Computed values

Calculations on a near-interfacial F_i defect in the SiO<sub>2</sub>-on-Si(001) structure (model #2) (1.3 Å from interface 1 into the Si, q = +1: bonded to 2 Si, q = -1: bonded to 1 Si) with TASK (remark: one site in one model; shallow levels aren't counted; includes a wider rearrangement of the stack; its rebonding leaves an atom further out short of a bond; the defect moves or rebonds away from this site; its depth differs with its charge) yield a charge state of lowest formation energy with E<sub>F</sub> at the silicon valence band edge of 1 e and a stable charge state with the Fermi level at the conduction band minimum of Si of -1 e.